GGA-PBEsol run on MnCrSi (P3m1, trigonal) (remark: the magnetic order is undecided) finished: largest atomic moment = 0.36 μB, magnetisation = 0.13 T, size of the spin polarisation at Fermi level = 7 %, lead of parallel spins over the best other order = 1 meV per magnetic atom
GGA-PBE run on Eu2TeCl2 (P-3m1, trigonal) finished: largest atomic moment = 6.84 μB, magnetisation = 1.04 T, lead of parallel spins over the best other order = 1 meV per magnetic atom
r²SCAN run on Fe2Li2OSe3 (Pc, monoclinic) finished: largest atomic moment = 3.28 μB, magnetisation = 0.00 T, lead of parallel spins over the best other order = -424 meV per magnetic atom
r2SCAN+U run on ZrCoI5F (P1, triclinic) finished: largest atomic moment = 2.59 μB, magnetisation = 0.00 T, lead of parallel spins over the best other order = -1 meV per magnetic atom